Simulation summary

crystal & system & functional & remark & Gibbs energy rise at 25 °C (between the two points that set ωB97M-V's barrier) [kJ/mol] \\
\hline
aqueous GeH(SiH$_{3}$)$_{2}$-OH + HCl reaction (Ge–O cleavage, SiGe cluster model) & with 3 extra water molecules treated explicitly, 1 mol L⁻¹ preassembled etchant, via an associative pathway & B3LYP-D4/C-PCM & this method missed its lab check & 20.4 \\